Calculated properties

formula  symmetry  case  theory  remark  result
H_i in amorphous InGaZnO4 with a low mass density of 4.75 g/cm³  -  number of atoms: 168, sample index: 2  r²SCAN  a learned potential made the glass; not checked against measurements  ⟨E⟩ over all O sites minus E of the most stable configuration found, charge state +1 0.98 eV; standard deviation of the energy over all O sites, charge +1 0.38 eV
isolated neutral Y–La diatomic system  -  lowest electronic state found, relative to the separated-atom limit  scalar-relativistic r²SCAN  not checked against measurements; r2SCAN's free La atom has a configuration that isn't the lowest in CCSD(T)  interaction energy at a separation of 1.8 Å 9.870 eV; interaction energy at a separation of 2 Å 3.202 eV; interaction energy at a separation of 2.2 Å -0.027 eV; interaction energy at a separation of 2.4 Å -1.210 eV
gas-phase dissociative electron attachment e⁻ + SiF2(OtBu) → SiF2 + OtBu⁻  -  -  r²SCAN-D4//ωB97X-D3(BJ)  not checked against measurements  reaction threshold energy from thermochemistry at 0 K 1.39 eV
a Si dangling bond (backed by three C) near the interface of SiO2 on the polar faces of 4H-SiC (model 3)  -  0.7 Å into the 4H-SiC from interface 1, the Si face, (0001), of 4H-SiC against SiO2  HSE06  one site in one model; shallow levels aren't counted  favoured charge state with the Fermi energy at the 4H-SiC VBM 1 e; stable charge state for E_F at the 4H-SiC conduction band minimum -1 e
reaction Ru(C6H6)(chd)* → Ru(cyclo[CCHCHCHCHCH])(chd)* + H* on Ru(0001) precovered with 1.3 C6H6 per nm²  -  1.59 nm² cell, chd: 1,3-cyclohexadiene  RPBE//rev-vdW-DF2  this method puts whole depositions too far uphill  reaction energy for separately adsorbed reactants and products -1.37 eV
amorphous SiO2 with a surface concentration of 1.4 free –OH sites/nm²  -  etch step (*O)3Si(OH) + HF(g) → (*O)2SiF(OH) + *OH (HF breaking the Si-O back bond), initial d(Si-O) = 1.62, 1.64, 1.64, 1.66 Å at the reacting Si, 1.64 Å bond broken, cell area 1.45 nm²  HSE06-D3(BJ)//r²SCAN+rVV10  not checked against measurements; a lower adsorbed state, with the proton already passed, may exist; one patch of a glass that a learned potential made; one site of one small amorphous model; the surface is metastable, as it has a lower form  energy of adsorption before reaction (negative = favourable) -0.58 eV
PdIn  Pm-3m, No. 221  no grain boundaries, completely diffuse surface scattering, orientation average  r²SCAN + a Boltzmann size-effect model  not checked against measurements; its bulk resistivity comes from a calculation that missed its lab check  295 K resistivity of a square nanowire, 5 nm × 5 nm cross-section 28.1 μΩ·cm; 295 K resistivity of a square nanowire, 10 nm × 10 nm cross-section 19.1 μΩ·cm; 295 K resistivity of a square nanowire, 20 nm × 20 nm cross-section 14.5 μΩ·cm; 295 K resistivity of a square nanowire, 50 nm × 50 nm cross-section 11.8 μΩ·cm
a single Cu adatom on Mo(110) with Mn in a quarter of its top layer  -  -  PBEsol  the added element's arrangement is assumed  nearest Mo neighbor distance in the transition-state geometry of the most favorable hop 2.46 angstrom; transition-state height above the clean surface's topmost atom, for the lowest-barrier hop 2.01 angstrom; q_Bader(TS), lowest-barrier hop -0.22 e; unsigned Hirshfeld spin moment of the adatom in the transition state for the easiest hop 0.01 μB
Si(100)-(2×1), with one H on each dimer atom  -  band of the bend of SiH bonded to three Si (2 modes per cell) at the reacting site before the step Si-H* + HfCl4 → Si-HfCl3* + HCl, 1.2 nm² cell  r²SCAN+rVV10  not checked against measurements; this method's intensities are noisy on Si and Ge, and weak ones by twofold or more  absolute IR intensity A per cell (E-field perpendicular to the surface) 0.9 km/mol
hydroxylated bixbyite In2O3(111), with 3.4 bridging OH per nm²  -  N atom (in C9H24HfN3; bonded to 2 C and Hf, and to In of the surface) of the adsorbed product of the step O-H* + Hf(NEtMe)4 → O-Hf(NEtMe)3* + HNEtMe, coverage 0.56 per nm²  PBEsol ΔSCF on r²SCAN+rVV10 geometries  its lab check passed, but had no case like this; the product may have lower forms  E_B(N 1s) (adsorbate-free surface E_vac = 0, calibrated to one experimental line) 402.25 eV
CH2C(CH)CH_ads → CH2C(C)CH_ads + H_ads step on the Ru/Si-terminated surface of CsCl-type RuSi(110)  -  -  RPBE//rev-vdW-DF2  not checked against measurements  reaction energy for separately adsorbed reactants and products 0.36 eV
Ti(CH3)2Cp2 adsorbed on Si-terminated C54-TiSi2(111) precovered with 8.8 Si per nm²  -  surface cell area 1.82 nm²  optB88-vdW//rev-vdW-DF2  the same calculation in rev-vdW-DF2 missed its lab check on clean surfaces; a pose with a barely broken bond is lower; an adsorbed state may be short-lived; the search may have missed a lower arrangement of the layer  surface binding energy of the adsorbate, E_b (negative if bound) -0.83 eV; E_ads − E_ads(clean surface), positive if weaker -0.03 eV